Computed values

Compound	Space group	Case	Theory	Remark	Energy of substitution [eV]
Cd5SeTe4	I-4m2, #119	P_Te (site 2 of 2), 1/12 substitution	HSE06 hybrid DFT	doubtful: it includes the strain energy of another functional's geometry	2.22